DFT results

Mn₄ScLuO₈ (C2/m, no. 12) by PBEsol (remark: not the ground state) → net spin moment 1.3 μB/atom
NiLa₅Sb₃O₁₆ (P-1, no. 2) by r2SCAN → net spin moment 0.1 μB/atom
1T-VTe2 (P-3m1), +2% uniaxial strain along [0001] by PBE+D3(BJ) → net spin moment 0.2 μB/atom
NiAu₂ScO₄ (P-3m1, no. 164) by WC (remark: not the ground state) → net spin moment 0.1 μB/atom
CoLiF₄ (P2₁/c, no. 14), -2% uniaxial strain along [010] by PBE → net spin moment 0.0 μB/atom
SnRuSr₂O₆ (P4/mmm, no. 123) by rVV10 → net spin moment 0.2 μB/atom
FeYS₃ (Pm-3m, no. 221) by PBE → net spin moment 0.5 μB/atom
K2NaCrF6 (Fm-3m) by PBE+U → net spin moment 0.3 μB/atom